DFT results

compound & space group & system & functional & remark & specific surface energy [J/m2] \\
\hline
Co4CuGa5 & P4/mmm & (110) surface, 6.0 Å film & PET-OMat-S (machine-learned potential) & - & 1.26 \\
NiBi4 & P4/nbm & (100) surface, 13.0 Å film & HISS+SOC & doubtful: it includes the strain energy of another functional's geometry & 0.26 \\
In2VO5 (indium vanadium oxide) & Cmcm, orthorhombic & (001) surface plane, 5.1 Å film & HSE06 & doubtful: it includes the strain energy of another functional's geometry & 1.20 \\
Ga4NP2As & Cm & (010) surface, 3.7 Å film & r2SCAN & - & 0.55 \\